Calculated properties

vdW-DF2 predicts that BaMoAsO6 in P312 has a net magnetic moment μ of 0.0 Bohr magnetons per atom.

HSEsol gives MnCoPtAu in Pmmm (remark: not the ground state; doubtful: the run may have ended in a false, metastable or unconverged electronic or spin state) a net magnetic moment μ of 0.5 Bohr magnetons per atom.

rVV10 gives VS2 (vanadium(IV) sulfide) in R-3m a net magnetic moment μ of 0.2 Bohr magnetons per atom.

LDA gives AlB2-type chromium diboride in P6/mmm (biaxial ε∥ = +2.25%, (11-20) plane) a net magnetic moment μ of 0.4 Bohr magnetons per atom.

PBEsol gives MgCdVO4 in Cm a net magnetic moment μ of 0.1 Bohr magnetons per atom.

When Fe3N (P6322) is measured, the saturation moment per atom is 1.51 μB (average per Fe atom). HSE12s predicts that Fe3N (triiron nitride) in P6_322 has a net magnetic moment μ of 2.4 Bohr magnetons per atom.

BEEF-vdW predicts that TiNbMoCo in F-43m has a net magnetic moment μ of 0.1 Bohr magnetons per atom.

Experimentally, PtNi3 (Pm-3m) has a saturation moment per atom of 0.38 μB (Cu3Au type (L1_2), ordered, annealed, ordered; extrapolated to 0 K). r2SCAN+rVV10 gives L12 PtNi3 a net magnetic moment μ of 0.7 Bohr magnetons per atom.

r2SCAN+SOC predicts that B1 chromium monocarbide (biaxial ε∥ = -0.8%, (110) plane) has a net magnetic moment μ of 0.9 Bohr magnetons per atom.

rVV10 predicts that ReSeTe in P3m1 (on the lattice of CrSeTe) has a net magnetic moment μ of 0.3 Bohr magnetons per atom.

r²SCAN predicts that Sr2MnO4 in I4/mmm (remark: not the ground state) has a net magnetic moment μ of 0.4 Bohr magnetons per atom.

PBEsol predicts that Hf3Co6Al2In in Immm has a net magnetic moment μ of 0.2 Bohr magnetons per atom.

HSE06 gives MgRuO4Cl in C2/m a net magnetic moment μ of 0.1 Bohr magnetons per atom.

r²SCAN predicts that YMn2Ga2C in P4/mmm (uniaxial strain ε = -3% along [100]) has a net magnetic moment μ of 0.9 Bohr magnetons per atom.

PBEsol predicts that MnAl2Pd9 in P-3m1 has a net magnetic moment μ of 0.3 Bohr magnetons per atom.

SCAN0 gives BaSrLaRuO6 in R3 (uniaxial strain ε = +3% along [11-20]) (remark: not the ground state) a net magnetic moment μ of 0.3 Bohr magnetons per atom.

r²SCAN gives MnNiCu in I4mm a net magnetic moment μ of 1.4 Bohr magnetons per atom.

r2SCAN+rVV10 predicts that TaRu2Cu in I-4m2 (at the lattice parameters of TaRu2Pt) has a net magnetic moment μ of 0.4 Bohr magnetons per atom.

revTPSS gives MnRh2Al3 in P4/mmm ((001) in-plane biaxial strain of +1.5%, no out-of-plane cell relaxation) a net magnetic moment μ of 0.4 Bohr magnetons per atom.

LDA (VWN) predicts that SmIr2Si2 in I4/mmm has a net magnetic moment μ of 1.1 Bohr magnetons per atom.

PBEsol predicts that InTi3Ag2 in P4/mmm (remark: doubtful) has a net magnetic moment μ of 0.2 Bohr magnetons per atom.

HSEsol predicts that Co2CuAl in Fm-3m (at the lattice parameters of Rh2CuAl) has a net magnetic moment μ of 0.9 Bohr magnetons per atom.

LDA gives FeN2 in Pnnm a net magnetic moment μ of 0.0 Bohr magnetons per atom.

SOGGA11 gives CaMo2O4 in I4_1/amd a net magnetic moment μ of 0.0 Bohr magnetons per atom.

HSE06 predicts that TiCu3 in Pm-3m has a net magnetic moment μ of 0.6 Bohr magnetons per atom.

PBEsol gives MgMnNi2C in P4/mmm (remark: not the ground state) a net magnetic moment μ of 0.3 Bohr magnetons per atom.

Experiment gives unstrained CrCo2Al (Fm-3m) a saturation moment per atom of 0.388 μB (at 4.2 or 5 K). LDA gives L21 CrCo2Al (biaxial ε∥ = -1%, (001) plane) a net magnetic moment μ of 0.8 Bohr magnetons per atom.

HSE06 gives NbMnTe4 in P2/m (at the lattice parameters of IrMnTe4) a net magnetic moment μ of 0.7 Bohr magnetons per atom.

optB88-vdW predicts that CrMn2Ni in P4/mmm (+1.5% strain along the [100] axis, no transverse cell relaxation) (remark: doubtful) has a net magnetic moment μ of 1.2 Bohr magnetons per atom.

PBEsol predicts that CoCu3 in R-3m has a net magnetic moment μ of 0.4 Bohr magnetons per atom.

SCAN+rVV10 gives MnAl (manganese aluminum) in Pm-3m ((111) in-plane biaxial strain of +2%, no out-of-plane cell relaxation) a net magnetic moment μ of 1.7 Bohr magnetons per atom.

TASK gives hexagonal Gd2O3 in P-3m1 (-2.4% biaxial strain in the (10-10) plane) a net magnetic moment μ of 2.8 Bohr magnetons per atom.